Computed values

We ran GGA-PBEsol on WAu3 (Fm-3m) (remark: doubtful: the cell and its end members may not have kept one structure) and found that its energy of mixing from W and Au in the Im-3m structure is 501.2 meV/atom.
We ran r²SCAN on W5Au3 (Im-3m) (remark: doubtful: the cell and its end members may not have kept one structure) and found that its energy of mixing from W and Au in the Im-3m structure is 698.2 meV/atom.